Simulation summary

With rev-vdW-DF2//r2SCAN+rVV10, we obtain for the reaction O-H* + Ru(tmm)(CO)3 → O-Ru(CO)3(tmm·H)* (Ru(tmm)(CO)3 = tricarbonyl(trimethylenemethane)ruthenium) at a full inhibitor layer of CF3COOH (bound by CF3COOH + OH* → C2O2F3* + H2O; 3.4 per nm²) on amorphous SiO₂ with 4.1 OH/nm² (A = 1.45 nm² per cell) (remark: not checked against measurements; a higher saddle may lie on the way; from a constrained structure, not a true saddle; one patch of a glass that a learned potential made; the slab has a lower form) a transition-state energy (relative to the separated reactants) of 1.51 eV, an activation barrier (from the adsorbed state) of 2.02 eV and a shift of the transition-state energy by the inhibitor (inhibited less uninhibited surface, each at its best site) of 1.28 eV.